formula  symmetry  system  theory  cleavage energy [J/m²]
Ag2TeI6  P-31m  sheet, 1 layer  r²SCAN+D3(BJ)  0.21
TlOCl  Pmmn, No. 59  2D slab, 1 monolayer  r²SCAN+D3(BJ)  0.21
HBiSe<sub>2</sub>O<sub>6</sub>  Cmc2<sub>1</sub>, No. 36  2D slab, 3-layer stack  rVV10  0.23
InSiTe<sub>3</sub>  C2/m, No. 12  2D slab, 2-layer stack  r²SCAN+D3(BJ)  0.28
SiSe2  P-4m2  sheet, 3 layers  PET-OMat-S+D3(BJ) (machine-learned potential)  0.32
InGa<sub>2</sub>Te<sub>2</sub>Se  Cm, No. 8  2D slab, 2-layer stack  PET-MAD-S 1.6+D3(BJ) (machine-learned potential)  0.28
PdSeO<sub>3</sub>  C2/m, No. 12  2D slab, 2-layer stack  rVV10  0.51
Sn<sub>3</sub>Pt<sub>2</sub>S<sub>10</sub>  C2/m, No. 12  2D slab, 1 monolayer  r²SCAN+D3(BJ)  0.31
SiTe  R-3m  sheet, 3 layers  rev-vdW-DF2  0.36
TiTe<sub>2</sub>  P6<sub>3</sub>mc, No. 186  2D slab, 4-layer stack  r²SCAN+D3(BJ)  0.42
CdSbO2F  P21/m  sheet, 2 layers  r²SCAN+D4  1.20
ZrSn2S5Se  Cm  sheet, 2 layers  rVV10  0.36
PH<sub>4</sub>I  P4/nmm, No. 129  2D slab, 3-layer stack  vdW-DF-C09  0.93
GeTe  P212121  sheet, 1 layer  r²SCAN+rVV10  0.29
CaZnAsCl  R-3m  sheet, 2 layers  PET-OMAD-S+D3(BJ) (machine-learned potential)  0.40
WMoTe<sub>4</sub>  Pmn2<sub>1</sub>, No. 31  2D slab, 2-layer stack  r²SCAN+D3(BJ)  0.43